Calculated properties

GGA-PBEsol predicts that tetragonal Hf2RePt [#123] has a lowest optical phonon at the zone centre (negative if imaginary) of 99.91 cm⁻¹.
Experimentally, TaSe2 (6R, R3m) at ambient pressure has a = 3.46, c = 37.9 Å (phase reported at Ta excess x 0.03-0.25). Experimentally, TaSe2 (α) at ambient pressure has a density of 8.6 g/cm³. r²SCAN+D3(BJ) gives 6R-TaSe2 [#160] (under an applied pressure of 1.5 GPa) a lattice constant a of 3.447 Å, a lattice constant c of 37.05 Å, a density of 8.857 g/cm³, a mean distance to the nearest neighbour of 2.582 Å, a shortest distance from Se to its first shell of neighbours of 2.579 Å and a longest distance from Se to its first shell of neighbours of 2.587 Å.
As measured, ScAs (NaCl type, Fm-3m) has a formation enthalpy of -272.7 kJ/mol (298 K). revTPSS predicts that hexagonal ScAs [#194] has a formation energy of -1.38 eV per atom.
TM gives rhombohedral Pb2Se3 [#167] ((0001)-plane biaxial strain: -0.5%) a density of states within about 0.2 eV of the Fermi level of 0.837 states/eV per atom.